First-principles data

Al1 Sc1 Se5 Sr2 (Cmc2₁)
functional: r2SCAN+rVV10 and r2SCAN
remark: signs depend on the cell's orientation
piezoelectric coefficient d15: 3.3 pC/N
piezoelectric coefficient d24: 0.3 pC/N
piezoelectric coefficient d31: -0.2 pC/N
piezoelectric coefficient d32: 6.1 pC/N
piezoelectric coefficient d33: -2.8 pC/N

O6 Pt1 Te1 Zn1 (P4₂nm)
functional: r²SCAN
remark: signs depend on the cell's orientation
piezoelectric coefficient d15: 2.3 pC/N
piezoelectric coefficient d31: 0.2 pC/N
piezoelectric coefficient d33: -0.4 pC/N

SiPN3 (Cc)
functional: r²SCAN
remark: signs depend on the cell's orientation
piezoelectric coefficient d11: 0.1 pC/N
piezoelectric coefficient d12: -0.1 pC/N
piezoelectric coefficient d13: 0.0 pC/N
piezoelectric coefficient d15: 0.6 pC/N
piezoelectric coefficient d24: -4.5 pC/N
piezoelectric coefficient d26: -0.1 pC/N

In7 Te10 (R32)
functional: r2SCAN+rVV10 and r2SCAN
remark: signs depend on the cell's orientation
piezoelectric coefficient d11: 3.0 pC/N
piezoelectric coefficient d14: -2.3 pC/N

In1 Ni2 Sb1 Zr2 (I4̄2d)
functional: r²SCAN
remark: signs depend on the cell's orientation
piezoelectric coefficient d14: 1.3 pC/N
piezoelectric coefficient d36: 1.1 pC/N

Au3P11 (Cm)
functional: r²SCAN
remark: signs depend on the cell's orientation
piezoelectric coefficient d31: 0.2 pC/N
piezoelectric coefficient d32: 0.4 pC/N
piezoelectric coefficient d33: 3.2 pC/N
piezoelectric coefficient d35: -3.4 pC/N

O20 V1 Zr9 (P1)
functional: r2SCAN+U and HSE06
remark: signs depend on the cell's orientation
piezoelectric coefficient d21: -1.3 pC/N
piezoelectric coefficient d22: 0.9 pC/N
piezoelectric coefficient d23: 1.2 pC/N
piezoelectric coefficient d24: -0.1 pC/N
piezoelectric coefficient d25: -3.1 pC/N
piezoelectric coefficient d26: 0.4 pC/N

Bi1 In1 Se3 (R3m)
functional: r2SCAN+rVV10 and r2SCAN
remark: signs depend on the cell's orientation
piezoelectric coefficient d15: -103 pC/N
piezoelectric coefficient d22: -52.9 pC/N
piezoelectric coefficient d31: -1.9 pC/N
piezoelectric coefficient d33: -6.6 pC/N